compound	system	theory	atomic-sphere-projected spin magnetic moment of the aluminum at 9.34 fs into the trajectory [μ_B]	atomic-sphere-projected spin magnetic moment of the aluminum at 19.43 fs into the trajectory [μ_B]	atomic-sphere-projected spin magnetic moment of the aluminum at 28.42 fs into the trajectory [μ_B]	atomic-sphere-projected spin magnetic moment of the aluminum at 40.16 fs into the trajectory [μ_B]	atomic-sphere-projected spin magnetic moment of the aluminum at 53.35 fs into the trajectory [μ_B]	atomic-sphere-projected spin magnetic moment of the aluminum at 65.9 fs into the trajectory [μ_B]
pristine Al(100)	recoil ejection of Al from the surface, outermost Al atom (8 Al–Al bonds to the surface) given a recoil energy of 4.473 eV along the outward normal, 1.27 nm² cell, 0 K, single trajectory	r2SCAN molecular dynamics	0.00	0.00	0.00	0.00	0.00	0.00